Calculated properties

Within r2SCAN+rVV10, Ba₂GdInS₅ [Cmc2₁] is found to have a net spin moment of 0.00 Bohr magnetons per atom.
Mg₃CdSe₄ [P4̄3m] was studied in HSE06, where its calculated band-gap energy equals 3.03 eV.
Within r2SCAN, Mg₃GaSn₂ [C2/c] is found to have a real part of the dielectric function at 633 nm of -22 and an imaginary relative permittivity (2nk) at 633 nm of 35.
Mg₂NiIr₃Sn₄ [P4̄m2] was studied in r2SCAN, where its absorption cross section per unit volume of a small sphere in water from 400 to 700 nm equals 20 μm²/μm³ and its absorption cross section per unit volume of a small sphere in water from 700 to 1350 nm equals 5.2 μm²/μm³.